[transition-state theory on HSE06-D3(BJ)//r²SCAN+rVV10] a-HfO2 with an OH site density of 6.7 sites/nm², reaction O-H* + Si3H8 → O-SiH(SiH3)2* + H2, 1.19 nm² surface unit cell, gas-phase pressure of 10 Pa (remark: r2SCAN+rVV10 missed its lab check on sticking probabilities; one patch of a glass that a learned potential made): log10 of the net turnover frequency in s⁻¹ at 150 °C, neglecting competing reactions = -2.7, log10 of the net turnover frequency in s⁻¹ at 250 °C, neglecting competing reactions = -2.6, log10 of the net turnover frequency in s⁻¹ at 350 °C, neglecting competing reactions = -2.4, log10 of the net turnover frequency in s⁻¹ at 450 °C, neglecting competing reactions = -2.3